formula & space group & system & method & theoretical widest gap near the Fermi level [eV] & theoretical gap between filled and empty levels [eV] \\
\hline
Al$_{5}$InAs$_{6}$ & P3m1 & neutral antisite In on the Al sublattice (site 4 of 5), 48-atom supercell & HSE06@PBE & 1.638 & 1.638 \\
GeSi2 & C2/m & neutral Ge-on-Si antisite (next to 2 Ge and 2 Si), under -3% of biaxial strain in the (001) plane ({311} on the underlying cubic axes), 36-atom cell & HSE06@PBE & 0.694 & 0.694 \\